First-principles data

## reduced-density amorphous InGaZnO4 (ρ = 5.24 g cm⁻³), Ga atom (bonded to 4 O; 3.10 Å from the defect) at interstitial H (charge +1; as a hydroxyl; nearest metals In at 2.6 Å, In at 2.7 Å, Ga at 3.0 Å, Ga at 3.1 Å and Zn at 3.1 Å)
r²SCAN results
remark: such values missed their lab check; a learned potential made the glass; the sign means little, as η is near 1
⁷¹Ga quadrupole coupling C_Q (eQV_zz/h): 23.3 MHz
asymmetry η_Q of the quadrupole coupling tensor: 0.93